{"compound": "Na2Li4MnCl8", "space_group": "I4/mmm", "method": "HSE06 hybrid DFT", "remark": "doubtful: it includes the strain energy of another functional's geometry", "energy of mixing from Na6MnCl8 and Li6MnCl8 in the Fm-3m structure [meV/atom]": 25.23}